Lu2Si4CN6 (P21/c, no. 14) | r²SCAN | magnetic moment per atom: 0.0 μB per atom
bismuth(III) carbonate (R-3c, no. 167) | HSE | computed band-gap energy: 5.2 eV
Li3B3Te2O12 (Ia-3d, no. 230) | r²SCAN | ρ_calc: 4.80 g cm⁻³ | atomisation energy per atom: 4.96 eV per atom
hafnium tritelluride (P21/m, no. 11), scheme: MBD-FI, parts: layers | HSE06+TS | exfoliation energy from HSE06 with the Tkatchenko–Scheffler correction: 30.0 meV Å⁻²
Ba7KSb3Te3 (R3, no. 146), neutral tellurium vacancy (V_Te), Te-rich | r2SCAN+rVV10 | E_f: 4.6 eV
Bi15Ni27S16 (P1, no. 1), (001)-oriented surface | RPBE | E_ads(H) from RPBE: -0.39 eV
Al4Rh2Mn (R-3m, no. 166), (0001)-oriented surface | r²SCAN (remark: on (0001), next to Al and Rh) | dissociative adsorption barrier of gas-phase H2 (r2SCAN): 0.22 eV | ETS for H2 dissociation in r2SCAN: 0.22 eV | EFS(H2 dissociation, adjacent fragments, r²SCAN): -0.69 eV
Nb9C6Sb2 (P-31m, no. 162) | r²SCAN | ΔEf: -0.5 eV per atom